DFT results

Task: estimate the DD-PBE0 on HSE06 geometries result for the complex formed by a substitutional gallium atom and a substitutional gallium atom in Si (charge -1, spin 1/2, about D3d symmetry, nucleus: Si with 4 Si at 2.35 to 2.36 Å, 3.75 Å from the atom with the most spin, mean of 6 alike).
Answer: spin-up minus spin-down electron count in the atom's Voronoi cell 0.029 electrons

Task: estimate the DD-PBE0 on HSE06 geometries result for the complex formed by a missing carbon atom and a boron-on-silicon substitution in 4H-SiC (P6₃mc) (4H polytype, charge 0, spin 1/2, on the hexagonal site of C and the quasi-cubic site of Si, about Cs symmetry, nucleus: Si with 3 C at 1.88 to 1.93 Å, 3.11 Å from the atom with the most spin, mean of 2 alike).
Answer: spin-up minus spin-down electron count in the atom's Voronoi cell 0.094 electrons